Computed values

orthorhombic Mg2CdZnSe4 (space group Amm2, no. 38)
functional: r²SCAN+D3(BJ)
remark: without LO-TO splitting
highest phonon wavenumber at q = 0 (without LO–TO splitting): 309 cm-1